Simulation summary

Compound  Symmetry  Functional  Result
Fr6BaF8 (francium barium fluoride)  Fm-3m  r2SCAN  mean atomic volume 30.8 Å³/atom
ZrCoZn2 intermetallic  Pmmn  r2SCAN  Zr 4d orbital occupancy per atom 3.4; occupied Zr 4d band center relative to the Fermi level -1.93 eV; Co 3d orbital occupancy per atom 7.9; occupied Co 3d band center relative to the Fermi level -1.94 eV; Zn 3d orbital occupancy per atom 9.9; occupied Zn 3d band center relative to the Fermi level -7.43 eV
ordered Ba0.5Sr0.5H2  P4/mmm  r2SCAN  formation energy per atom -0.60 eV per atom
NbVPd6 intermetallic  P4/mmm  r2SCAN  Nb 4d orbital occupancy per atom 3.9; occupied Nb 4d band center relative to the Fermi level -3.43 eV; V 3d orbital occupancy per atom 3.6; occupied V 3d band center relative to the Fermi level -1.73 eV; Pd 4d orbital occupancy per atom 9.3; occupied Pd 4d band center relative to the Fermi level -3.43 eV